Simulation summary

formula & system & theory & remark & principal ⁷³Ge hyperfine value (smallest in size) [MHz] & principal ⁷³Ge hyperfine value (middle in size) [MHz] & principal ⁷³Ge hyperfine value (largest in size) [MHz] \\
\hline
alpha-Ge & hydrogen-silicon pair (Hᵢ–Si_Ge), at the measured lattice, charge 0, spin 1/2, about C3v symmetry, nucleus: Ge with 4 Ge at 2.44 to 2.45 Å, 7.66 Å from the atom with the most spin, mean of 3 alike & HSE06 & this charge is never the stable one; probably depends on the cell's size; the isotropic part lacks core polarization & -7.18 & -7.24 & -7.74 \\